DFT results

DFT-r2SCAN gives CuH [P63mc] a ρ of 6.78 g/cc and an energy relative to competing phases of 116 meV per atom. Measurements on it find a density of 6.38 g/cm³ (wurtzite (B4)).
DFT-r2SCAN gives NaCaBi [Pnma] a ρ of 4.56 g/cc, an energy relative to competing phases of 34 meV per atom and a cohesive energy of the solid of 2.62 eV per atom.
DFT-r2SCAN gives TbTe [P63/mmc] a ρ of 8.05 g/cc and a total DOS at the Fermi energy of 0.492 per eV per atom.
DFT-r2SCAN predicts that CdPo (cadmium polonide) [P42/mnm] has a ρ of 6.58 g/cc, an energy relative to competing phases of 45 meV per atom and a cohesive energy of the solid of 1.94 eV per atom. In experiments on CdPo (sphalerite, F-43m), the density is 7.2 g/cm³.
DFT-r2SCAN predicts that In3Pb [R-3m] has a ρ of 8.28 g/cc, a cohesive energy of the solid of 2.49 eV per atom and a total DOS at the Fermi energy of 0.45 per eV per atom.
r²SCAN+rVV10 predicts that Ag11Sb5Si6Te22 [C2] has a ρ of 6.38 g/cc, an energy relative to competing phases of 48 meV per atom and a cohesive energy of the solid of 3.09 eV per atom.
DFT-r2SCAN predicts that LaAcO2Te [Cmmm] has a ρ of 7.38 g/cc, an energy relative to competing phases of 4 meV per atom and a cohesive energy of the solid of 6.37 eV per atom.
DFT-r2SCAN predicts that Nb5B8F2 [P-3m1] has a ρ of 6.42 g/cc, an energy relative to competing phases of 106 meV per atom, a cohesive energy of the solid of 6.67 eV per atom and a total DOS at the Fermi energy of 0.31 per eV per atom.
DFT-r2SCAN gives Sr2CaSb2 [P-3m1] a ρ of 4.13 g/cc, an energy relative to competing phases of 73 meV per atom and a cohesive energy of the solid of 3.34 eV per atom.
r²SCAN+rVV10 predicts that Se3Br2 [C2] has a ρ of 4.49 g/cc, an energy relative to competing phases of 58 meV per atom and a cohesive energy of the solid of 2.23 eV per atom.
DFT-r2SCAN predicts that MoZnGa2 [I4/mmm] has a ρ of 8.57 g/cc, a cohesive energy of the solid of 3.35 eV per atom and a total DOS at the Fermi energy of 0.087 per eV per atom.
DFT-r2SCAN predicts that ZnGa2SiN4 [I-42m] has a ρ of 5.56 g/cc, an energy relative to competing phases of 11 meV per atom and a cohesive energy of the solid of 4.67 eV per atom.